interstitial O at the Σ5 (310)[001] symmetric tilt grain boundary in bcc Mo, 52-site bicrystal (narrowest width 5.2 Å, GBs 13 Å apart) with one O per 0.31 nm² of GB, stretched normal to the GB plane at 0 K with the lateral cell vectors frozen, strain defined with respect to the clean GB cell's length; r²SCAN (remark: not fully relaxed); largest inscribed sphere radius at 21% strain, with atoms treated as points 3.0 Å; greatest lateral slip between neighboring atoms at 21% applied strain 3.6 Å